optB88-vdW on rev-vdW-DF2 geometries run on bare Pt(111), ordered monolayer of the sulfonic acid C6H6O3S (R-SO3H → RSO3* + ½ H2, R = phenyl), 5 molecules per nm², 2 per cell (remark: not checked against measurements; includes a rearrangement of the surface) finished: energy change per molecule on reaction of the gas with the uncoated surface (negative if energy is released) = -1.06 eV